Calculated properties

Mg5La4Y (101) [P4/mmm], d_slab = 11.4 Å | HSE06 | average DOS within approximately ±0.2 eV of the Fermi level 0.817 states/eV per atom